First-principles data

crystal	symmetry	method	remark	energy of mixing from TiRu2NiAl2 and TiRu2NiSi2 in the P4mm structure [meV/atom]
AlNi$_2$Ru$_4$Ti$_2$Si$_3$	I4mm, #107	BEEF-vdW	doubtful: it includes the strain energy of another functional's geometry	-21.98